1. rhombohedral PdNi(10-10) slab (No. 166), slab thickness = 6.1 Å: DFT-r2SCAN calculated electronic band gap 0.0 eV